crystal, theory, d_max(C-F) [Å]
gaseous CF2CCHC(CF2)OH, PBE0-D3(BJ), 1.32